First-principles data

Ta₃S₅ [P1], neutral missing S atom (v_S), Wyckoff position 1a at (0.9, 0.55, 0.3), S-rich limit; r2SCAN meta-GGA; E_f (unrelaxed) 3.44 eV; total magnetic moment change ΔM 0.0 μ_B